MgInAlO4 (Imma) by DFT (r2SCAN) => E<sub>f</sub> -2.62 eV atom⁻¹
Ca<sub>2</sub>Mg<sub>2</sub>Au<sub>4</sub>AlGa (C222, no. 21) by MVS (remark: doubtful) => electronic density of states near the Fermi level (within about 0.2 eV) 0.430 states/eV per atom